Computed values

AlF* on W(110), A = 1.14 nm²
functional: RPBE//rev-vdW-DF2
remark: not checked against measurements
ΔE_ads per adsorbate (mean, 14.1 nm^-2, negative = exothermic): -2.42 eV

initially pristine α-Al2O3(0001) after substitution of 2 Br for each of 5.1 O atoms per nm², cell area 1.37 nm²
functional: r²SCAN+rVV10
remark: a rebuilt layer, which a real surface needn't reach; from a provisional projection
pre-modification ⟨ICOHP(Al–O)⟩ over unbroken backbonds of outward-displaced surface Al coordinated by 3 added Br: -6.94 eV
mean ICOHP after surface treatment for the intact aluminum–oxygen back bonds of a lifted surface Al attached to 3 added Br: -6.05 eV

amorphous In-Ga oxide (In:Ga = 1:5), 15 O atoms (those within 4 Å of the defect) at an O vacancy holding one H (charge +1; as H on metal; the missing O was bonded to 1 In and 3 Ga; nearest metals Ga at 2.0 Å, In at 2.3 Å, Ga at 2.4 Å, Ga at 2.9 Å and In at 3.6 Å)
functional: DFT (r2SCAN)
remark: not checked against measurements; a learned potential made the glass; without the cell's charged background, about 0.2 eV higher per unit of positive charge
average O 1s XPS binding-energy shift (initial-state approximation, referenced to the same atoms without the defect): 0.03 eV

gaseous GaMe2(dmp), name: (3-dimethylaminopropyl)dimethylgallium
functional: ωB97X-D3(BJ)
E_ZPE: 6.588 eV

hexagonal Rh5Y [No. 191]
functional: TASK
remark: not checked against measurements; the lattice has imaginary phonons at 295 K in one or more functionals
total Fermi surface area, summed over both spins: 41.6 Å⁻²
Fermi velocity averaged over the Fermi surface: 4.65 ×10⁵ m/s
density of states at the Fermi level: 1.10 states/(eV atom)

H2S adsorption on clean Ia-3 Y2O3(111), molecular adsorption, coverage 0.52 nm⁻²
functional: r²SCAN+rVV10
remark: at best metastable, as a reacted form is lower in r2SCAN+rVV10
Bader charge on the adsorbate (net, positive for electron loss): -0.06 e
vacuum energy level shift on adsorption: 0.35 eV

amorphous-state AlOF, reaction Al* + 3 F* + SiH4(g) → Al vacancy + AlHF2(g) + SiH3F(g) at a top Al atom (originally bonded to 4 F and 2 O), for a reconstructed variant of the surface, lateral cell area 1.39 nm²
functional: r²SCAN+rVV10
remark: this method missed its lab check on which materials etch; one site of one small amorphous model
total reaction energy per atom removed: 6.05 eV

AsGaIn≡As• near Al2O3 on As-terminated In0.5Ga0.5As(001), 1.4 Å into the In0.5Ga0.5As from interface 2, the lower As-terminated (001) face of In0.5Ga0.5As against Al2O3, total charge 0, reaction: among the atoms of As• + H2O, a step that breaks O-H and forms As-H
functional: r²SCAN+rVV10
remark: one path at one site in one model; a more direct path may be much lower; the reactants have a lower arrangement; not checked against measurements
forward barrier height: 0.21 eV